At the AM05 level, As2Ba2Sr in P-3m1 shows a lowest zone-centre optic mode frequency (negative when imaginary) of 70.08 1/cm.
According to DFT-PBEsol, I4In2Sn in C2/m has a lowest zone-centre optic mode frequency (negative when imaginary) of 29.63 1/cm, an average high-frequency dielectric constant of 6.947 and a n∞ (orientational average) of 2.636.